crystal  symmetry  functional  remark  magnetic moment [μB/atom]
TbCoGe (terbium cobalt germanide)  Pnma  DFT (r2SCAN)  4f moments left out  0.00